Simulation summary

orthorhombic yttrium disulfide (#62) by r2SCAN shifted to the HSE06 gap → calculated onset above band gap 1.73 eV, onset of direct absorption at 10 per μm 2.94 eV, direct absorption at 589 nm 0.00 per μm, efficiency of an ideal solar cell 0.5 μm thick by direct absorption 2.6 %